First-principles data

AlMo3Nb3Ta (R3, #146) | r2SCAN | theoretical electronic band gap: 0.0 eV